DFT results

With PET-OMAD-S (machine-learned potential), we obtain for MgPtAgGa in F-43m a polycrystalline shear modulus in the Voigt-Reuss-Hill approximation of 26.67 GPa, a Young's modulus (Voigt–Reuss–Hill average) of 74.31 GPa, an elastic stiffness coefficient c11 of 125.6 GPa, an elastic stiffness coefficient c12 of 111.2 GPa, an elastic stiffness coefficient c44 of 58.61 GPa and a Poisson's ratio ν_H in the Hill approximation of 0.393.
With M05-2X, we obtain for neutral Hf_i in orthorhombic Zr3HfO8 in C222 (periodic cell with 36 atoms) (remark: doubtful: a label or description may not fit the structure that was computed) a calculated max. energy gap near E_F of 4.587 eV and a calculated E_gap (HOMO-LUMO) of 3.356 eV.
Calculations on the (001) surface of Mn2Ge in I4/mmm (6.1 Å film) with v2-sregTM yield a work function φ of 4.24 eV.
With DFT-r2SCAN, we obtain for Si_C (site 8 of 8) in rhombohedral Ti3Ta5C8 in R3m (x_Si = 12.5%) a D(E) averaged from about 0.4 eV below to about 0.4 eV above E_F of 0.354 states/eV per atom.